[PET-OMat-S (machine-learned potential)] Rh2TiSc [P4/mmm, No. 123]: bulk modulus K = 148 GPa
[rVV10] CrSnInCl6 [P3, No. 143]: bulk modulus K = 21 GPa
[PET-OMat-S (machine-learned potential)] ZnIn2SnAs4 [I-42m]: bulk modulus K = 50 GPa
[PET-OMat-S (machine-learned potential)] Ga3Co3MoTi [P-4m2, No. 115]: bulk modulus K = 163 GPa
[MACE-MPA-0 (machine-learned potential)] Mg2GeS4 [P-3m1, No. 164], in the Mg2SiS4 lattice: bulk modulus K = 63 GPa
[r2SCAN+D3(BJ)] BiSb3P4S4 [P1, No. 1]: bulk modulus K = 20 GPa
[HSE] Ag3RuNb2 [P63/mmc, No. 194]: bulk modulus K = 161 GPa
[r²SCAN] GaCoFe [I4mm, No. 107] (remark: doubtful): bulk modulus K = 152 GPa